* monoclinic Ba₂HgAsSb in No. 11: DFT-r2SCAN formation energy per atom -1.04 eV per atom
* tetragonal HfZrGe in No. 129: PET-OMAD-S (machine-learned potential) elastic stiffness coefficient c11 134.0 GPa, elastic stiffness coefficient c12 137.0 GPa, elastic stiffness coefficient c13 75.32 GPa, elastic stiffness coefficient c33 254.7 GPa, elastic stiffness coefficient c44 65.34 GPa
* orthorhombic NiSi (nickel monosilicide) in No. 59, applied [010]–[100] shear of +4.5%: DFT-r2SCAN average DOS within approximately ±0.2 eV of the Fermi level 0.264 states/eV per atom, mean magnitude of the group velocity on the Fermi surface 5.897 10⁵ m/s, strain energy Es 9.015 meV per atom, shearing stress (τ) 5.706 GPa
* hexagonal Zn₆InSn in No. 187: DFT-r2SCAN volume 17.7 Å^3/atom
* tetragonal WRu₃ in No. 123: rev-vdW-DF2 (remark: without LO-TO splitting) top zone-centre optical mode 210 cm-1
* orthorhombic Au₂ZnSiS₄ in No. 31, biaxial ε∥ = -3.6%, (001) plane: DFT-r2SCAN (remark: without LO-TO splitting) top zone-centre optical mode 525 cm-1
* rhombohedral Ga₂Al₂BAs₅ in No. 160: MS0 (remark: doubtful: it includes the strain energy of another functional's geometry) formation energy per atom -0.29 eV per atom
* orthorhombic Eu₂Bi₃ in No. 71: LDA (VWN) average DOS within approximately ±0.2 eV of the Fermi level 1.682 states/eV per atom, spin polarization near the Fermi level 77.58 %, maximum atom-resolved spin moment 6.718 μB
* tetragonal CsK₂PO₄ in No. 121, at 5 GPa: vdW-DF3-opt2 calculated Eg (direct) 4.442 eV
* rhombohedral Cu₃VSe₃Te in No. 160: DFT-r2SCAN me* 1.61 m_0
* B19 MoIr in No. 51, [001] axis strained uniaxially by -3%: DFT-PBEsol lowest optical phonon frequency at Γ (imaginary shown as negative) 98.19 cm-1
* Al5N2As3 in R3m, on the lattice of Ga5N2As3: SevenNet-0 (machine-learned potential) (remark: without LO-TO splitting) top zone-centre optical mode 634 cm-1
* Co3Pt in Pm-3m: DFT-PBEsol lowest optical phonon frequency at Γ (imaginary shown as negative) 116.7 cm-1
* tetragonal Gd₂AsO₂ in No. 139: DFT-r2SCAN volume 18.8 Å^3/atom
* CaAgCuSi2 in I-4m2: AM05 K0 96 GPa
* SrMg2S3 in P-3m1: DFT-PBEsol lowest optical phonon frequency at Γ (imaginary shown as negative) 105.3 cm-1, average high-frequency dielectric constant 5.482, average lattice thermal conductivity at room temperature 4.311 W/mK, κL (⊥ c, 300 K) 4.591 W/mK, κL,c(300 K) 3.751 W/mK, direction-averaged lattice contribution to the thermal conductivity at room temperature with every element isotopically pure 4.373 W/mK
* triclinic ordered Sr₃Al₂As₀.₅P₃.₅ in No. 1: HISS calculated bandgap energy 2.26 eV
* hexagonal ScZn₂ in No. 191, biaxial ε∥ = -1%, (0001) plane: DFT (LDA) lowest optical phonon frequency at Γ (imaginary shown as negative) 122.6 cm-1
* tetragonal Cu₄TiTe₄ in No. 121: HLE17 hole effective mass (harmonic mean over directions) 0.827 m_0
* orthorhombic ordered Sn₀.₅Si₀.₁₂₅Ge₀.₃₇₅ in No. 25, applied [001]–[100] shear of +6.75%: mBEEF average DOS within approximately ±0.2 eV of the Fermi level 0.086 states/eV per atom
* tetragonal ordered Cd₀.₄Hg₀.₆Te in No. 119: SevenNet-l3i5 (machine-learned potential) formation energy per atom -0.29 eV per atom
* W3MoS2Se6 in P3m1, +1.5% biaxial strain in the (0001) plane: r²SCAN+D3(BJ) strain component in the direction normal to (0001) -0.601 %
* tetragonal Ag₅Cu₃ in No. 123, [110] axis strained uniaxially by -1.5%: EAM (force field) volume 15.0 Å^3/atom
* cubic Ti₃Zn in No. 223: vdW-DF-C09 average DOS within approximately ±0.2 eV of the Fermi level 1.003 states/eV per atom
* orthorhombic Ag₂CdZrSe₂Te₂ in No. 42: DFT-HSE06 volume 31.1 Å^3/atom
* rhombohedral TlMgZnBO₃Br₂ in No. 146: DFT-r2SCAN static k value 7.0
* In5N2P2As in R3m: PET-MAD-S 1.6 (machine-learned potential) lowest optical phonon frequency at Γ (imaginary shown as negative) 34.12 cm-1
* TaAg2Cu3 in P4mm, at 8 GPa: DFT-HSE06 volume 14.1 Å^3/atom
* Hf2ZrAgN in P4/mmm: DFT-r2SCAN volume 17.3 Å^3/atom
* inverse Heusler Fe₂CoSi in No. 216, biaxial ε∥ = +1.5%, (001) plane: HISS (remark: doubtful: the run may have ended in a false, metastable or unconverged electronic or spin state) average DOS within approximately ±0.2 eV of the Fermi level 0.499 states/eV per atom, spin polarization near the Fermi level -55.54 %, maximum atom-resolved spin moment 3.144 μB, strain energy Es 4.345 meV per atom, average in-plane stress (tensile positive) 2.959 GPa
* Ca2Y4SO7 in R3m: SevenNet-0 (machine-learned potential) lowest optical phonon frequency at Γ (imaginary shown as negative) 71.35 cm-1
* BePb3S3Se in R3m: DFT-HSE06 average DOS within approximately ±0.2 eV of the Fermi level 0.032 states/eV per atom